## MgZnO2 (R3m), at 6 GPa
r2SCAN results
effective mass of electrons: 0.30 mₑ

## CsH$_{2}$O$_{4}$Sb (No. 4)
revPBE results
effective mass of electrons: 0.74 mₑ

## scandium gallium oxide (ScGaO$_{3}$) (No. 8), ε$_{biax}$ = -1.6% in the (010) plane
PBE results
effective mass of electrons: 0.40 mₑ

## indium tantalum chloride (InTaCl$_{8}$) (No. 3)
revPBE results
remark: doubtful
effective mass of electrons: 2.34 mₑ

## Ge$_{2}$SbScTe$_{5}$ (No. 156)
vdW-DF-cx results
effective mass of electrons: 0.27 mₑ

## BrN$_{4}$SiY$_{3}$ (No. 215)
PBE results
remark: doubtful
effective mass of electrons: 1.99 mₑ

## ordered InGa$_{0.5}$Al$_{0.5}$O$_{3}$ (No. 187)
PBEsol results
effective mass of electrons: 0.23 mₑ

## Zr3Ti2O10 (I4/mmm)
r2SCAN+rVV10 results
effective mass of electrons: 2.10 mₑ

## 2H-CuScO2 (P63/mmc)
PBEsol results
effective mass of electrons: 0.99 mₑ

## Ba3Ti2SnO9 (Cmmm)
PBEsol results
remark: doubtful
effective mass of electrons: 1.41 mₑ

## SnSi7C8 (Cm)
mBJ results
remark: doubtful
effective mass of electrons: 0.39 mₑ

## CdSeTe$_{5}$Zn$_{5}$ (No. 156)
r2SCAN+D3(BJ) results
effective mass of electrons: 0.15 mₑ

## ordered InSe$_{0.5}$S$_{0.5}$, 2D slab, uniaxial strain of +4% in the sheet plane, transverse to the shortest primitive vector, no Poisson relaxation
PBEsol results
effective mass of electrons: 0.19 mₑ

## Pb2ZrTiO6 (P4/mmm)
PBE results
remark: doubtful
effective mass of electrons: 0.80 mₑ

## BaCaMgO$_{8}$Si$_{2}$Sr (No. 156)
PBE results
effective mass of electrons: 0.42 mₑ

## scandium tantalum oxide (ScTaO$_{4}$) (No. 115)
PBE results
remark: doubtful
effective mass of electrons: 0.69 mₑ

## ordered CdSe$_{0.25}$Te$_{0.75}$ (No. 8), ε$_{biax}$ = +2.4% in the (100) plane, all other strains zero
r2SCAN results
effective mass of electrons: 0.09 mₑ

## SnPbHf2O6 (Amm2), -1% biaxial strain in the (010) plane
PBE results
effective mass of electrons: 0.34 mₑ

## ordered Zr$_{0.5}$Ti$_{0.5}$O$_{2}$ (No. 7)
SCAN results
remark: doubtful
effective mass of electrons: 2.03 mₑ

## lithium aluminum titanium oxide (LiAlTi$_{2}$O$_{6}$) (No. 25), under 3 GPa pressure
LDA results
remark: doubtful
effective mass of electrons: 2.25 mₑ

## Ge$_{2}$O$_{8}$PbSi (No. 65)
PBE results
effective mass of electrons: 0.19 mₑ

## ordered AgTa$_{0.5}$Nb$_{0.5}$O$_{3}$ (No. 146), ε$_{biax}$ = -2% in the (0001) plane
PBEsol results
effective mass of electrons: 0.50 mₑ

## scandium aluminum gallium nitride (Sc$_{4}$AlGaN$_{6}$) (No. 12), ε$_{biax}$ = +0.8% in the (001) plane
PBEsol results
effective mass of electrons: 0.34 mₑ

## ZrSi2O6 (C222)
r2SCAN results
effective mass of electrons: 0.60 mₑ